Simulation summary

Sc2RhZn (Fm-3m), (110) surface, 9.2 Å film by WC → WF 3.61 eV
SmPtSi (I41md) by DFT (PBEsol) → mean atomic volume 20.7 Å3/atom
monoclinic AsSb$_5$ (Cm) by DFT-LDA → electronic DOS in a window of about ±0.4 eV centered on the Fermi energy 0.180 states/eV per atom
trigonal TaMoSe$_2$Te$_2$ (P3m1) by rVV10 → a-axis length 3.546 Å, lattice constant c 27.21 Å
WO3 (P4/nmm) by HLE17 (remark: doubtful) → extinction coefficient κ (λ = 589 nm) 0.803
hexagonal V$_2$ZnN (P6$_3$/mmc), (10$\bar{1}$0) surface plane, 7.4 Å film by r2SCAN meta-GGA → WF 4.17 eV
orthorhombic Cs$_2$AgNbS$_4$ (Fddd), (010) surface plane, 17.6 Å film by HSE06 hybrid DFT → electron affinity (EA) 2.64 eV
monoclinic HgZn$_5$S$_3$Se$_3$ (Pm), neutral S-on-Se antisite (SSe) (site 3 of 3), 24-atom cell, from the pure elements by rVV10 (remark: doubtful: it includes the strain energy of another functional's geometry) → energy of formation -0.53 eV
tetragonal Sc$_2$CuAl (P4/mmm) by DFT (PBEsol) → electronic DOS in a window of about ±0.4 eV centered on the Fermi energy 0.730 states/eV per atom, shear modulus (VRH average) 47.80 GPa, Hill-averaged Young's modulus 121.5 GPa, elastic stiffness c11 128.6 GPa, elastic stiffness c12 60.56 GPa, elastic stiffness c13 74.68 GPa
MgRh2PdB (P4/mmm) by HSE03 → electronic DOS in a window of about ±0.4 eV centered on the Fermi energy 0.645 states/eV per atom
TiCo2Pt (P4/mmm), neutral Co-on-Pt antisite, 32-atom cell by DFT-LDA → electronic DOS in a window of about ±0.4 eV centered on the Fermi energy 1.172 states/eV per atom, total spin magnetic moment of the cell 0.003 Bohr magnetons, maximum spin magnetic moment on a single atom 0.000 Bohr magnetons
tetragonal Sr$_2$Cu (I4/mcm), Mn-on-Cu substitution (MnCu), 1 in 8 by optB86b-vdW (remark: doubtful: it includes the strain energy of another functional's geometry) → energy of substitution 1.47 eV
tetragonal Ca$_3$Mg$_4$Sc (P4/mmm), (110) surface plane, 13.4 Å film by HSE06 hybrid DFT → electronic DOS in a window of about ±0.2 eV centered on the Fermi energy 0.683 states/eV per atom
rhombohedral Sr$_5$Ca$_3$Ni$_2$S$_{12}$ (R32) by r2SCAN meta-GGA → formation enthalpy -1.72 eV/atom
La6AgGa (C2/m), Pt substituting for Ag, 1 in 4 by rev-vdW-DF2 → electronic DOS in a window of about ±0.4 eV centered on the Fermi energy 1.087 states/eV per atom
tetragonal VRh$_6$Al (P4/mmm), neutral interstitial H (H$_\text{i}$), 32-atom cell, from the pure elements by PET-MAD-S 1.6 (machine-learned potential) → energy of formation 0.14 eV
triclinic AuTeH (P$\bar{1}$), Bi-on-Te substitution (BiTe), 1 in 12 by rVV10 → electronic DOS in a window of about ±0.4 eV centered on the Fermi energy 0.142 states/eV per atom
orthorhombic Tl$_2$Cu$_2$GeTe$_4$ (Fmm2), (110) surface plane, 16.5 Å film by HISS → computed min. direct gap 1.402 eV
rhombohedral Hf$_2$CN (R3m), Si-on-C substitution (SiC), 1 in 7 by DFT-LDA (remark: doubtful: it includes the strain energy of another functional's geometry) → energy of substitution 2.01 eV
orthorhombic Sr$_5$Ca (Pmmn), (010) surface plane, 18.7 Å film by rev-vdW-DF2 (remark: doubtful: it includes the strain energy of another functional's geometry) → E$_{surf}$ 0.48 J m⁻²
orthorhombic Sc$_3$CoAl$_5$ (Amm2) by DFT-LDA → electronic DOS in a window of about ±0.4 eV centered on the Fermi energy 0.559 states/eV per atom
tetragonal Pt$_3$Al (P4/mbm), Ta-on-Pt substitution (TaPt) (site 3 of 3), 1 in 24 by HSE06 hybrid DFT (remark: doubtful: a label or description may not fit the structure that was computed) → energy of substitution -1.37 eV
YAuCuIn, (110) surface slab, about 10 Å thick by r2SCAN meta-GGA (remark: doubtful) → electronic DOS in a window of about ±0.2 eV centered on the Fermi energy 0.533 states/eV per atom
orthorhombic W$_2$Pt$_3$Pd (Pmm2), (110) surface plane, 6.8 Å film by HSE06 hybrid DFT → WF 5.29 eV